First-principles data

According to PBEsol, RuNiGaAl (Pmmm) has a bulk modulus of 202 GPa.
According to MS0, Cu$_2$HgSiS$_3$Se (Cm) has a hole mass (harmonic mean over directions) of 0.449 m_e.
At the revTPSS level, NiPd$_2$Si$_4$ (C2/m) (remark: doubtful: it includes the strain energy of another functional's geometry) shows an energy of mixing from Pd3Si4 and Ni3Si4 in the C2/m structure of 2.785 meV/atom.
At the LDA level, Ga$_3$BP$_4$ (Amm2) shows a computed widest gap near the Fermi level of 0.788 eV and a computed gap between filled and empty levels of 0.788 eV.
At the r2SCAN level, NaGaSe$_2$ (I-42d) shows a bulk modulus of 32 GPa.
According to PBEsol+DMFT, the FeRh$_2$In (110) surface (Fm-3m) (6.5 Å film) has a largest lasting moment of a d shell in the paramagnet of 3.029 μB and a largest instantaneous moment of a d shell of 3.156 μB.
According to PET-MAD-S 1.6 (machine-learned potential), a neutral Hf vacancy defect in Hf$_6$In$_2$N (Fm-3m) (36-atom cell, from the pure elements) has a formation energy of 1.96 eV.
At the PBEsol level, TaWMoSi$_6$ (I4mm) shows a volume of 13.7 Å³ per atom.
At the r2SCAN level, the YPt$_2$In (010) surface (P2$_1$/m) (8.7 Å film) shows a work function of 4.11 eV.
At the r2SCAN+SOC level, the (010) surface of YIrSi (Pnma) (8.4 Å film) (remark: doubtful: it includes the strain energy of another functional's geometry) shows a surface energy of 1.78 J/m².
According to HSE06, the BaPt$_2$InSn (010) surface (P2$_1$/m) (9.3 Å film) has a computed band gap of 0.00 eV.
According to SOGGA, Zr6NiSi5 (Amm2) (middle pair) has a density of states within about 0.4 eV of the Fermi level of 0.585 states/eV per atom.